Calculated properties

Pd at the fcc Cu Σ5 (310)[001] symmetric tilt GB, Cu-site substitution, d = 2.7 Å from the GB plane, GB area per solute 0.81 nm²
functional: r2SCAN
remark: this method missed its lab check
energy change on moving the solute from a substitutional site in bulk Cu to the segregation site: 0.03 eV